compound & system & method & remark & result \\
\hline
the aqueous oxidation of the Si-H bond of SiH2(CH3)-H (a cluster model of hydrogen-rich SiC or SiCO) by H2O2 & 3 further explicit waters, etchant at 1 mol/L, an alternative to the lowest path found, multistep oxidation & PBE0-D3(BJ)/SMD//B3LYP-D4 & this method missed its lab check & ΔG‡ at 25 °C (maximum rise in G from the reactants or any prior minimum) 136.1 kJ mol⁻¹ \\
NH$_{2}$O⁻-induced splitting of SiH(GeH$_{3}$)$_{2}$-GeH$_{3}$ (SiGe model cluster) at its Si–Ge bond under aqueous conditions & 3 additional explicit H₂O, etchant at 1 mol L⁻¹, associative reaction path & PBE0-D3(BJ)/SMD//B3LYP-D4 & this method missed its lab check; ωB97M-V's barriers for Ge and SiGe are far above those from measured etch rates & ΔG‡ at 25 °C (maximum rise in G from the reactants or any prior minimum) 72.4 kJ mol⁻¹; log10 of the reaction rate per bond in 1/s from the Eyring equation at 25 °C with 1 M etchant 0.1 \\
SiF$_{3}$–OSiH$_{3}$ + H2O (aqueous Si–O cleavage, SiO$_{2}$ cluster model) & cluster-continuum, 1 added explicit waters, pure H2O, addition–elimination via an adduct & PBE0-D3(BJ)/SMD//B3LYP-D4 & this method missed its lab check & ΔG‡ at 25 °C (maximum rise in G from the reactants or any prior minimum) 52.2 kJ mol⁻¹; decadic logarithm of the Eyring–Polanyi rate per bond in s⁻¹ at 25 °C in neat water 3.6 \\
aqueous Si-Si bond oxidation reaction Si(SiH$_{3}$)F$_{2}$-SiH$_{3}$ + H$_{2}$O$_{2}$ (cluster model of silicon) & reactants plus 6 explicit H2O, etchant conc. 1 M, multistep oxidative route & LC-ωPBE-D3(BJ)/SMD//B3LYP-D4 & this method missed its lab check & ΔG‡ at 25 °C (maximum rise in G from the reactants or any prior minimum) 85.0 kJ mol⁻¹; log10 of the reaction rate per bond in 1/s from the Eyring equation at 25 °C with 1 M etchant -2.1 \\
aqueous Si-N bond scission in Si(OSiH$_{3}$)(NH$_{2}$)$_{2}$-NHSiH$_{3}$, a silicon oxynitride cluster, by HF in the presence of HCl & microsolvated by 3 additional H2O, c(preassociated etchant) = 1 mol/L, associative path & PBE0-D3(BJ)/SMD//B3LYP-D4 & this method missed its lab check; probably overstates the barrier, as another protonated group would leave first; ωB97M-V's Si-N barriers are far below those from measured etch rates & ΔG‡ at 25 °C (maximum rise in G from the reactants or any prior minimum) 33.9 kJ mol⁻¹; log10 of the reaction rate per bond in 1/s from the Eyring equation at 25 °C with the preassociated etchant complex at 1 M 6.9 \\
the aqueous cleavage of the Ti-N bond of TiF3-NH2 (a cluster model of the oxidised surface of a nitride of Ti) by H3PO4 & 3 further explicit waters, etchant at 1 mol/L, a path on which the metal first binds the new group & r2SCAN-D4/SMD//B3LYP-D4 & this method missed its lab check; the metal has fewer neighbors than in many solids, so may react far more easily than its film; the metal may hold too few waters; ωB97M-V's barriers on metals are below measured ones & ΔG‡ at 25 °C (maximum rise in G from the reactants or any prior minimum) 41.0 kJ mol⁻¹; log10 of the reaction rate per bond in 1/s from the Eyring equation at 25 °C with 1 M etchant 5.6 \\
the aqueous cleavage of the Si-O bond of SiF3-OSi(OH)3 (a cluster model of SiO2) by H3PO4 & 1 further explicit water, etchant at 1 mol/L, an alternative to the lowest path found, associative path & r2SCAN-D4/SMD//B3LYP-D4 & this method missed its lab check; rough, as a constrained structure stands in for a saddle & ΔG‡ at 25 °C (maximum rise in G from the reactants or any prior minimum) 47.7 kJ mol⁻¹ \\
aqueous cleavage of the Si-B bond of Si(OH)3-BH3⁻ (a cluster model of boron-doped silicon) by F⁻ & 3 additional explicit water molecules, 1 M etchant, dissociative pathway & PBE0-D3(BJ)/SMD//B3LYP-D4 & this method missed its lab check; continuum solvation is poor at so high a charge & ΔG‡ at 25 °C (maximum rise in G from the reactants or any prior minimum) 142.3 kJ mol⁻¹; log10 of the reaction rate per bond in 1/s from the Eyring equation at 25 °C with 1 M etchant -12.1 \\
the aqueous cleavage of the Si-N bond of SiF3-N(CH3)SiH3 (a cluster model of SiCN) by F⁻ & 3 further explicit waters, etchant at 1 mol/L, associative path & LC-ωPBE-D3(BJ)/SMD//B3LYP-D4 & this method missed its lab check; ωB97M-V's Si-N barriers are far below those from measured etch rates & ΔG‡ at 25 °C (maximum rise in G from the reactants or any prior minimum) 39.3 kJ mol⁻¹; log10 of the reaction rate per bond in 1/s from the Eyring equation at 25 °C with 1 M etchant 5.9 \\
Si-N bond cleavage in Si(NHSiH$_{3}$)(NH$_{2}$)$_{2}$-NHSiH$_{3}$ (silicon nitride cluster model) by HO$_{2}$⁻ in water, O-O bond of HO$_{2}$⁻ retained & 3 additional explicit H₂O, etchant at 1 mol L⁻¹, associative reaction path & ωB97M-V/C-PCM//B3LYP-D4 & this method missed its lab check; ωB97M-V's Si-N barriers are far below those from measured etch rates & ΔG‡ at 25 °C (maximum rise in G from the reactants or any prior minimum) 56.2 kJ mol⁻¹; log10 of the reaction rate per bond in 1/s from the Eyring equation at 25 °C with 1 M etchant 2.9 \\
Zn-O bond-breaking reaction between HBr and Zn(OH)(H$_{2}$O)$_{2}$-OZn(OH)(H$_{2}$O)$_{2}$ in water (model cluster for oxides of In, Ga, Zn or Sn, including IGZO and ITO) & 3 extra explicit H2O, [etchant] = 1 M (pre-associated), not the lowest path found, metal first coordinates the incoming group & r2SCAN-D4/SMD//B3LYP-D4 & this method missed its lab check; rough, as a constrained structure stands in for a saddle; the metal has fewer neighbors than in many solids, so may react far more easily than its film; the metal may hold too few waters; ωB97M-V's barriers on metals are below measured ones; forms with a further bridge, which can be much lower, were left out & ΔG‡ at 25 °C (maximum rise in G from the reactants or any prior minimum) 52.5 kJ mol⁻¹ \\
cleavage of the Si–O bond in the Ga silicate model cluster SiF$_{3}$-OGa(OH)$_{2}$(H$_{2}$O) by aqueous H$_{3}$PO$_{4}$ & 3 additional explicit H₂O, etchant at 1 mol L⁻¹, associative reaction path & r2SCAN-D4/SMD//B3LYP-D4 & this method missed its lab check; the metal has fewer neighbors than in many solids, so may react far more easily than its film; the metal may hold too few waters; forms with a further bridge, which can be much lower, were left out & ΔG‡ at 25 °C (maximum rise in G from the reactants or any prior minimum) 44.4 kJ mol⁻¹; log10 of the reaction rate per bond in 1/s from the Eyring equation at 25 °C with 1 M etchant 5.0 \\
hydrolytic cleavage of the silicon–oxygen bond of the SiO$_{2}$ model compound Si(OSiH$_{3}$)(OH)$_{2}$-OSiH$_{3}$ by H$_{3}$O⁺ in aqueous acid & no further explicit solvent waters, etchant at 1 M, associative pathway & r2SCAN-D4/SMD//B3LYP-D4 & this method missed its lab check; with so few waters the barrier may be far off & ΔG‡ at 25 °C (maximum rise in G from the reactants or any prior minimum) 84.0 kJ mol⁻¹; log10 of the reaction rate per bond in 1/s from the Eyring equation at 25 °C with 1 M etchant -1.9 \\
Si–Ge bond cleavage in SiH$_{3}$-GeH$_{3}$ (SiGe cluster model) by HF$_{2}$⁻ and NH$_{4}$⁺ in aqueous solution & microsolvated by 3 additional H2O, c(preassociated etchant) = 1 mol/L, associative path & LC-ωPBE-D3(BJ)/SMD//B3LYP-D4 & this method missed its lab check; rough, as its top isn't a saddle; ωB97M-V's barriers for Ge and SiGe are far above those from measured etch rates & ΔG‡ at 25 °C (maximum rise in G from the reactants or any prior minimum) 102.7 kJ mol⁻¹; log10 of the reaction rate per bond in 1/s from the Eyring equation at 25 °C with the preassociated etchant complex at 1 M -5.2 \\
breaking of the Si-N bond in a cluster model of SiCN, SiF$_{3}$-N(CH$_{3}$)$_{2}$, on reaction with H$_{3}$PO$_{4}$ in the aqueous phase & 3 additional explicit H₂O, etchant at 1 mol L⁻¹, associative reaction path & ωB97M-V/SMD//B3LYP-D4 & this method missed its lab check; another path, with a much lower barrier, may be taken instead; rough, as its top isn't a saddle; ωB97M-V's Si-N barriers are far below those from measured etch rates & ΔG‡ at 25 °C (maximum rise in G from the reactants or any prior minimum) 67.3 kJ mol⁻¹; log10 of the reaction rate per bond in 1/s from the Eyring equation at 25 °C with 1 M etchant 1.0 \\
water-induced Si-O bond cleavage of the Si(C$_{6}$H$_{5}$)(OH)$_{2}$-OSiH$_{3}$ cluster (low-k film or silane monolayer model) in aqueous solution & associative mechanism in pure water, 3 extra explicit H2O, alternative to the lowest-energy path found & LC-ωPBE-D3(BJ)/SMD//B3LYP-D4 & this method missed its lab check & ΔG‡ at 25 °C (maximum rise in G from the reactants or any prior minimum) 83.7 kJ mol⁻¹ \\